Cs6PtGa4S10 in P-1, (101) surface by r²SCAN → surface energy 0.2 J m⁻²
monoclinic Fe₂Mn₆V₇ in #10, (001) slab by r²SCAN → surface energy 2.2 J m⁻²
monoclinic CaO₃₂SSc₇V₇ in #8, (021) slab by r²SCAN → surface energy 0.8 J m⁻²
TiMo2As2S2 in P63/mmc, (0001) surface by r²SCAN → surface energy 0.0 J m⁻²
tetragonal TiO₂ (titanium dioxide) in #139, (110) slab by r²SCAN → surface energy 0.5 J m⁻²; vs measured: TiO2 (rutile, P42/mnm): mean surface energy = 2.2 J/m² (anhydrous surface)
rhombohedral B₂O₄Ra in #161, (112̄0) slab by r2SCAN+rVV10 → surface energy 0.8 J m⁻²
AuAl in P212121, (100) surface by r²SCAN → surface energy 0.6 J m⁻²
monoclinic F₈S in #12, (112) slab by r2SCAN+rVV10 → surface energy 0.1 J m⁻²
rhombohedral Bi₂₆S₃Se₈Te₁₁Th in #146, (0001) slab by r2SCAN+rVV10 → surface energy 0.2 J m⁻²
rhombohedral IrLa₇O₁₂ in #148, (213̄4) slab by r²SCAN → surface energy 1.0 J m⁻²
triclinic BaO₄₈Sr₁₆W₈Zn₇ in #2, (101̄) slab by r²SCAN (remark: perhaps lowered by a distortion) → surface energy 1.0 J m⁻²
tetragonal BeCd₂Te₄Zn in #82, (001) slab by GGA-PBEsol → surface energy 0.4 J m⁻²
2H-NaS₂Ta, (0001) slab by r²SCAN → surface energy 0.7 J m⁻²
trigonal CrFe₂ in #164, (022̄1) slab by r²SCAN → surface energy 2.5 J m⁻²
hexagonal Ho₇Pt₃ in #186, (0001) slab by r²SCAN → surface energy 1.1 J m⁻²
HfTe in I41md, (110) surface by r2SCAN+rVV10 → surface energy 1.3 J m⁻²